{"compound": "Hg5Se4S", "space_group": "R3m", "method": "r2SCAN", "density [g/cm³]": 7.79, "formation energy with respect to competing phases [meV atom⁻¹]": 16, "cohesion energy [eV/atom]": 1.77, "DOS at EF [per eV per atom]": 0.01}
{"compound": "Sr₁₅Ni₁₆ZrO₄₈", "space_group": "P1", "method": "r2SCAN+U", "density [g/cm³]": 5.37, "formation energy with respect to competing phases [meV atom⁻¹]": 45}
{"compound": "MnVO₄", "space_group": "Cmcm", "method": "r2SCAN+U", "density [g/cm³]": 3.99, "formation energy with respect to competing phases [meV atom⁻¹]": 29}
{"compound": "chalcopyrite MgSiAs2", "space_group": "I-42d", "method": "r2SCAN+rVV10", "density [g/cm³]": 3.63, "formation energy with respect to competing phases [meV atom⁻¹]": -22, "cohesion energy [eV/atom]": 3.60}
{"compound": "Lu₃Sc₂Te₇", "space_group": "C2/m", "method": "r2SCAN", "density [g/cm³]": 7.08, "formation energy with respect to competing phases [meV atom⁻¹]": 80, "cohesion energy [eV/atom]": 4.51, "DOS at EF [per eV per atom]": 0.32}
{"compound": "Sc₃SbSe₂", "space_group": "Immm", "method": "r2SCAN", "density [g/cm³]": 5.20, "formation energy with respect to competing phases [meV atom⁻¹]": 44, "cohesion energy [eV/atom]": 4.84, "DOS at EF [per eV per atom]": 0.53}
{"compound": "Ho₂CuSb₄", "space_group": "P4̄m2", "method": "r2SCAN+rVV10", "density [g/cm³]": 8.52, "formation energy with respect to competing phases [meV atom⁻¹]": 5, "DOS at EF [per eV per atom]": 0.31}
{"compound": "TaBe2", "space_group": "Fd-3m", "method": "r2SCAN", "density [g/cm³]": 9.60, "formation energy with respect to competing phases [meV atom⁻¹]": 30, "cohesion energy [eV/atom]": 5.38, "DOS at EF [per eV per atom]": 0.41, "measured": "density = 9.577 g/cm³ (X-ray density)"}
{"compound": "LaMgPd", "space_group": "P6̄2m", "method": "r2SCAN", "density [g/cm³]": 6.21, "formation energy with respect to competing phases [meV atom⁻¹]": -9, "cohesion energy [eV/atom]": 3.91, "DOS at EF [per eV per atom]": 0.72}
{"compound": "Zr₄Co₂In₅", "space_group": "P2/m", "method": "r2SCAN", "density [g/cm³]": 7.86, "formation energy with respect to competing phases [meV atom⁻¹]": -8, "cohesion energy [eV/atom]": 4.42, "DOS at EF [per eV per atom]": 0.34}
{"compound": "Y10Sn3Sb3", "space_group": "P-62m", "method": "r2SCAN+rVV10", "density [g/cm³]": 6.01, "formation energy with respect to competing phases [meV atom⁻¹]": -2, "cohesion energy [eV/atom]": 4.90, "DOS at EF [per eV per atom]": 0.64}
{"compound": "Dy₅Au₂Sb", "space_group": "I4/mcm", "method": "r2SCAN", "density [g/cm³]": 10.54, "formation energy with respect to competing phases [meV atom⁻¹]": 10, "DOS at EF [per eV per atom]": 0.76}
{"compound": "Sc2IrO6", "space_group": "P321", "method": "r2SCAN", "density [g/cm³]": 5.97, "formation energy with respect to competing phases [meV atom⁻¹]": 23, "cohesion energy [eV/atom]": 6.00}
{"compound": "Y₃HgSe₂", "space_group": "Immm", "method": "r2SCAN+rVV10", "density [g/cm³]": 6.90, "formation energy with respect to competing phases [meV atom⁻¹]": 16, "cohesion energy [eV/atom]": 4.77, "DOS at EF [per eV per atom]": 0.36}
{"compound": "Ti2Ni2Ga", "space_group": "P42/mnm", "method": "r2SCAN", "density [g/cm³]": 6.89, "formation energy with respect to competing phases [meV atom⁻¹]": -7, "cohesion energy [eV/atom]": 4.82, "DOS at EF [per eV per atom]": 0.68}
{"compound": "Na2S2O7", "space_group": "P-1", "method": "r2SCAN", "density [g/cm³]": 2.64, "formation energy with respect to competing phases [meV atom⁻¹]": -89, "cohesion energy [eV/atom]": 4.29, "measured": "density = 2.658 g/cm³"}